Compound	Symmetry	Case	Theory	Remark	Result
underdense amorphous InGaZnO$_4$ of density 5.24 g/cm³	-	In atom (bonded to 4 O at 2.04 to 2.09 Å), defect-free quenched configuration #3	r2SCAN with semicore states	such values missed their lab check, which had only other elements; a learned potential made the glass	quadrupole coupling C_Q of ¹¹⁵In 243 MHz
missing O atom with Cl added, near the boundary of amorphous SiO$_2$ on amorphous InGaZnO$_4$	-	in the amorphous InGaZnO$_4$, 1.2 Å away from interface 2	r2SCAN	one site in one model; one charge is only metastable; the glass itself may hold the carrier; the same calculation in HSE06 missed its lab check	transition level above valence band of amorphous InGaZnO4 (+1/0) 2.32 eV; transition level above valence band of amorphous InGaZnO4 (+1/-1) 2.30 eV; transition level above valence band of amorphous InGaZnO4 (0/-1) 2.29 eV
OH-terminated amorphous SiO$_2$ (4.1 OH nm⁻²)	-	band of the Si-Cl stretch of Cl bonded to Si (mixed with the skeletal bend at Si bonded to two C, Cl and O; one mode per cell) at the reacting site after the step O-H* + SiMe3Cl → O-SiMe2Cl* + CH4, lateral cell size 1.5 nm²	PBEsol	not checked against measurements; one small patch, and a learned potential made the glass; the product may have lower forms; less sure, as it couples to atoms that were held; rough, from few k-points	infrared intensity (per cell, summed over both in-plane directions) 99 km/mol
CaIr$_2$Ge$_2$	I4/mmm	r2SCAN-optimized geometry	r2SCAN + Boltzmann transport with a constant relaxation time	this method missed its lab check on Hall coefficients for a constant mean free path	ordinary weak-field Hall coefficient at 295 K (negative if electron-like) (field along a) 3.83 ×10⁻¹⁰ m³/C; ordinary weak-field Hall coefficient at 295 K (negative if electron-like) (field along c) -0.611 ×10⁻¹⁰ m³/C; ordinary weak-field Hall coefficient at 295 K (negative if electron-like) (averaged over directions) 2.35 ×10⁻¹⁰ m³/C
Ca-doped InGaZnO$_4$ (R3m, 6.25% of Zn sites, 7.7×10²⁰ cm⁻³)	-	Ga and Zn on separate crystal planes, periodically arranged neutral dopants, cell fixed to the undoped r2SCAN one, spin-orbit interaction omitted	LAK on r2SCAN geometries	not checked against measurements	band velocity relative to the undoped band's (corrected for the array's band folding, conduction band, at the level that one electron per dopant would reach) 0.99; spectral weight kept by the unfolded band (conduction band, at the level that one electron per dopant would reach) 99 %; share of the band on Ca (conduction band, at the level that one electron per dopant would reach) 0.2 %; share of the band on the replaced atom before doping (conduction band, at the level that one electron per dopant would reach) 0.5 %
the aqueous cleavage of the Zn-O bond of Zn(OH)(H2O)2-OSn(OH)3 (a cluster model of an oxide of In, Ga, Zn or Sn, such as IGZO or ITO) by oxalic acid	-	3 further explicit waters, etchant at 1 mol/L, a path on which the metal first binds the new group	ωB97M-V/C-PCM//B3LYP-D4	this method missed its lab check; includes the metal's uptake of water; the metal may hold too few waters; forms with a further bridge, which can be much lower, were left out	Gibbs energy of the reactant complex relative to the separated reactants (25 °C) -103.2 kJ/mol; Gibbs energy of the first transition state relative to the separated reactants (Zn-O forms, 25 °C) -97.6 kJ/mol; Gibbs energy of the first intermediate relative to the separated reactants (with the bond whole and a new group other than water on the metal, 25 °C) -141.8 kJ/mol; Gibbs energy of the second intermediate relative to the separated reactants (with the bond whole and a new group other than water on the metal, 25 °C) -129.5 kJ/mol; Gibbs energy of the third transition state relative to the separated reactants (Zn-O breaks, 25 °C) -116.7 kJ/mol; Gibbs energy of the product complex relative to the separated reactants (25 °C) -113.5 kJ/mol
Si (silicon)	-	Mn interstitial (Mn$_{\mathrm{i}}$), charge +1, spin 2, about C3v symmetry, nucleus: Si with 4 Si at 2.36 to 2.41 Å and 1 Mn at 2.73 Å, 2.73 Å from the atom with the most spin, mean of 3 alike	HSE06	-	net spin on the atom (in its Voronoi cell) 0.019 electrons; net s spin on the atom (in its PAW sphere) 0.002 electrons; net p spin on the atom (in its PAW sphere) 0.009 electrons
a-InGaZnO (In:Ga:Zn = 5:1:6)	-	O atom (bonded to 2 In and 1 Zn; 3.10 Å from the defect) at an O vacancy holding one H (charge -1; as H on metal; the missing O was bonded to 3 In; nearest metals In at 1.9 Å, In at 2.2 Å, In at 2.4 Å, In at 2.5 Å and Ga at 3.6 Å)	r2SCAN	such values missed their lab check; a learned potential made the glass; it may ionize in a larger cell; metals trap two of the electrons, and in HSE06 such forms are almost never as stable as charge +1; includes a lasting rearrangement of the glass	quadrupole coupling C_Q of ¹⁷O 4.93 MHz; field-gradient asymmetry η 0.71
CuAu-I ordered In$_{0.5}$Ga$_{0.5}$As	P$\bar{4}$m2	Ga antisite on the As site (GaAs), chemically ordered alloy, most stable configuration at every charge state	DD-r2SCAN	not checked against measurements	relaxation volume (charge -1, Fermi level at the valence band top) 3.2 Å³; relaxation volume (charge -1, Fermi level at the conduction band bottom) -12.8 Å³; slope of the formation energy with tensile biaxial strain in the (001) plane (charge -1, Fermi level at the valence band top) 61 meV/%; slope of the formation energy with tensile strain under uniaxial stress along [100] of the tetragonal cell (charge -1, Fermi level at the valence band top, minimum over orientations) -7 meV/%; slope of the formation energy with tensile strain under uniaxial stress along [100] of the tetragonal cell (charge -1, Fermi level at the valence band top, maximum over orientations) 67 meV/%
gas-phase oxidative addition Ir(MeCp) + H2O → IrH(MeCp)(OH)	-	-	transition-state theory with Eckart tunneling on PW6B95-D3(BJ)//ωB97X-D3(BJ)	the same calculation in ωB97M-V missed its lab check on rates; needs a change of spin, so may be far slower; overstated, as the saddle lies below the reactants; may be far slower at low pressure; strong spin-orbit coupling is left out	log10 of the rate constant in cm³ molecule⁻¹ s⁻¹ (100 °C, singlet path, high-pressure limit) -9.3; log10 of the rate constant in cm³ molecule⁻¹ s⁻¹ (200 °C, singlet path, high-pressure limit) -9.3; log10 of the rate constant in cm³ molecule⁻¹ s⁻¹ (300 °C, singlet path, high-pressure limit) -9.5; log10 of the rate constant in cm³ molecule⁻¹ s⁻¹ (400 °C, singlet path, high-pressure limit) -9.9
Ti(N(CH3)2)2Cl2 + AlCl3 → Ti(N(CH3)2)2Cl + AlCl4 (all species adsorbed on Al3Ti(110), Al termination)	-	-	harmonic transition-state theory on RPBE//rev-vdW-DF2	further bonds break past the saddle	log10 of the forward rate constant in s⁻¹ (200 °C, per site at unit coverages) 4.9; log10 of the forward rate constant in s⁻¹ (300 °C, per site at unit coverages) 6.4; log10 of the forward rate constant in s⁻¹ (400 °C, per site at unit coverages) 7.4; log10 of the backward rate constant in s⁻¹ (300 °C, per site at unit coverages) 7.8
CF$_2$ on NH-covered TiN(111) (θ = 1 ML NH, next-layer N sites)	-	associative (non-dissociative) adsorption at 1.08 nm⁻²	r2SCAN+rVV10	not checked against measurements; an idealized termination; at best metastable, as a reacted form is lower in r2SCAN+rVV10	adsorption energy (negative if bound) -1.43 eV
(10$\bar{1}$0) face of AlN with no preadsorbed species	-	etch step *NH + HCl(g) → Cl (on 1 Al) + *NH-H (HCl splitting its H-Cl bond; once the site has reacted with 1 HCl), periodic slab with a lateral area of 0.93 nm²	r2SCAN+rVV10	-	zero-point correction to the activation barrier (from the adsorbed state) -0.05 eV; zero-point correction to the transition-state energy (relative to the separated reactants) 0.00 eV; zero-point correction to the adsorption energy before reaction 0.05 eV; zero-point correction to the reaction energy (from the separated reactants to the product) 0.16 eV
splitting of surface-bound NbF into adsorbed niobium and fluorine atoms on Si-terminated NbSi$_2$(10$\bar{1}$2)	-	-	harmonic transition-state theory on r2SCAN+rVV10//rev-vdW-DF2	the same calculation in rev-vdW-DF2 missed its lab check on barriers; the saddle has no imaginary mode on a rigid slab; an earlier saddle may be higher	log10 of the forward rate constant in s⁻¹ (200 °C) 3.2; log10 of the forward rate constant in s⁻¹ (300 °C) 4.7; log10 of the forward rate constant in s⁻¹ (400 °C) 5.8
YF$_3$(s)	Pnma	etch reaction YF3(s) + HCOOH(g) → YF2(HCOO)(g) + HF(g)	rev-vdW-DF2//r2SCAN+rVV10	only r2SCAN+rVV10 has a lab check's verdict	overall reaction energy per atom removed 3.77 eV
a-HfO$_2$ with a surface OH coverage of 6.7 per nm²	-	reaction HfCl4 → HfCl3* + Cl* at a full inhibitor layer of hexanethiol (bound by HexSH + OH* → C6H13S* + H2O; 4.2 per nm²), less one molecule per cell,, at a gas pressure of 10 Pa, in a 1.19 nm² simulation cell	transition-state theory on rev-vdW-DF2//r2SCAN+rVV10	not checked against measurements; an unconfirmed saddle; one patch of a glass that a learned potential made; the product can fall back, so it assumes a further step that takes 1 s; with estimated vibrations	log10 of the net rate per site in s⁻¹, ignoring competing reactions (150 °C) -9.2; log10 of the net rate per site in s⁻¹, ignoring competing reactions (250 °C) -7.7; log10 of the net rate per site in s⁻¹, ignoring competing reactions (350 °C) -8.4